| Compound | Case | Functional | Remark | Result |
|---|---|---|---|---|
| clean (111) surface of copper | F atom (bonded to 3 Cu of the surface; one of 2 alike) of reacted NF3 (split into FN (on Cu) and 2 × F (on Cu)), coverage 1.14 per nm² | PBEsol ΔSCF on r2SCAN+rVV10 geometries | not checked against measurements; other products may be lower | F 1s binding energy plus the adsorbate-free surface's work function minus the 1s binding energy of F bonded to N in gaseous NF3 -6.77 eV |
| indium zinc oxide (amorphous, 1 In per 1 Zn) | O atom (bonded to 3 In and 1 Zn; 3.15 Å from the defect) at an O vacancy (charge +2; the missing O was bonded to 1 In and 3 Zn; nearest metals Zn at 2.0 Å, Zn at 2.2 Å, Zn at 2.5 Å, In at 2.6 Å and Zn at 3.4 Å) | LAK on r2SCAN geometries | such values missed their lab check; a learned potential made the glass | ¹⁷O NMR quadrupolar coupling parameter C_Q -2.46 MHz |
| a-Si3N4 surface bearing 4.3 NH2 groups and 4.3 NH groups per nm² | reaction MoOF4 → MoOF3* + F*, 1.16 nm² cell, gas at 10 Pa | transition-state theory on optB88-vdW//r2SCAN+rVV10 | r2SCAN+rVV10 missed its lab check on sticking probabilities; an electron probably moves on adsorption; its edge-sharing tetrahedra may be unusually reactive; one patch of a glass that a learned potential made; other bonds change too; the product can fall back, so it assumes a further step that takes 1 s; the slab has a lower form; with estimated vibrations | log10 of the site-normalised net rate (s⁻¹) at 150 °C, parallel reactions not considered -0.2; log10 of the site-normalised net rate (s⁻¹) at 250 °C, parallel reactions not considered 2.2; log10 of the site-normalised net rate (s⁻¹) at 350 °C, parallel reactions not considered 2.3; log10 of the site-normalised net rate (s⁻¹) at 450 °C, parallel reactions not considered 0.8 |
| gas-phase dissociative ionization e⁻ + ZnHPh → ZnPh⁺ + H + 2 e⁻ | - | ωB97M-V//ωB97X-D3(BJ) | not checked against measurements | thermochemical threshold at 0 K 10.50 eV |